vdW-DF3-opt1 gives CdZn7S8 in Pm a theoretical widest band gap in the vicinity of the Fermi level of 1.719 eV and a theoretical ε(lowest unoccupied) − ε(highest occupied) of 1.719 eV.
PBEsol+DMFT gives hexagonal Ca3RhGa3Ge2 in No. 189 a max. long-lived d moment (PM state) of 0.047 μ_B and an instantaneous d-shell moment (maximum over sites) of 1.106 μ_B.
HISS gives Cd4ZnS4Te in Imm2 a theoretical widest band gap in the vicinity of the Fermi level of 1.606 eV and a theoretical ε(lowest unoccupied) − ε(highest occupied) of 1.606 eV.
r2SCAN+rVV10 gives Re replacing Nb (Re_Nb) in A15 Nb3Al in No. 223 (site fraction 1/24) a D(E) averaged from about 0.4 eV below to about 0.4 eV above E_F of 1.116 states/eV per atom.
r2SCAN+SOC gives monoclinic Ca3Ir2Ge4(010) surface in No. 12 (6.4 Å thick) (remark: doubtful: it includes the strain energy of another functional's geometry) a surface formation energy of 1.1 J/m².
SevenNet-0 (machine-learned potential) gives a neutral Zr vacancy defect (Vac_Zr) (site 2 of 4) in trigonal HfZr4NbN6 in No. 156 (36 atoms per supercell, pure elements as reference) a formation energy E_f of 2.6 eV.
PBEsol+DMFT predicts that tetragonal BaFe2Se4 in No. 87 (remark: not the ground state) has a max. long-lived d moment (PM state) of 1.203 μ_B, an instantaneous d-shell moment (maximum over sites) of 2.130 μ_B and a m*/m_band of 2.519.
r²SCAN gives the (10-11) surface of Y3Se2 in R-3c (11.3 Å film) a vacuum work function of 3.0 eV.